DFT results

At the DD-PBE0 on HSE06 geometries level, N on O's site next to a vacancy of Al in α-Al2O3 in R-3c (charge -1, spin 1/2, about C1 symmetry, nucleus: O with 4 Al at 1.87 to 1.97 Å, 2.78 Å from the atom with the most spin) shows an isotropic ¹⁷O hyperfine constant A_iso of -7.93 MHz, a ¹⁷O dipolar hyperfine coupling T (A∥ = a_iso + 2T) of -2.98 MHz, a ¹⁷O nuclear quadrupole coupling e²Qq/h of 2.41 MHz and a spin density integrated over the atom's Voronoi cell of 0.016 electrons. At the r2SCAN on HSE06 geometries level, a niobium atom occupying a silicon lattice site in alpha-quartz SiO2 in P3221, No. 154 (charge 0, spin 1/2, about C2 symmetry, nucleus: O with 2 Si at 1.62 Å, 3.49 Å from the atom with the most spin, mean of 2 alike) (remark: in a test radical the isotropic part was over 25% off the all-electron value) shows an isotropic ¹⁷O hyperfine constant A_iso of -2.91 MHz and a ¹⁷O dipolar hyperfine coupling T (A∥ = a_iso + 2T) of -0.40 MHz. At the HSE06 hybrid DFT level, a nickel atom occupying a hafnium lattice site in monoclinic HfO2 (charge -1, spin 1/2, about C1 symmetry, nucleus: O with 2 Hf at 2.01 to 2.08 Å and 1 Ni at 2.14 Å, 2.14 Å from the atom with the most spin) (remark: the ground state is unsure) shows an isotropic ¹⁷O hyperfine constant A_iso of -55.9 MHz, a ¹⁷O dipolar hyperfine coupling T (A∥ = a_iso + 2T) of -11.9 MHz, a ¹⁷O nuclear quadrupole coupling e²Qq/h of -2.30 MHz, an asymmetry of the EFG tensor of 0.40, a spin density integrated over the atom's Voronoi cell of 0.068 electrons and a local s-channel spin population (PAW-sphere projection) of 0.007 electrons.